DFT results

According to rev-vdW-DF2, monoclinic CoAsS$_4$ (space group No. 12) has a hole conductivity effective mass (directional harmonic mean) of 1.003 m_0.